Simulation summary

Mo2MnB2 (P4/mbm, tetragonal), (310)-oriented surface by r2SCAN -> workfunction 4.29 eV
Fe4Pt (I4/m, tetragonal), (100)-oriented surface by r2SCAN -> workfunction 4.24 eV
A15 Mo3Ge, (111)-oriented surface by r2SCAN -> workfunction 4.14 eV
Fe13Ge2 (C2/m, monoclinic), (20-1)-oriented surface by r2SCAN -> workfunction 4.05 eV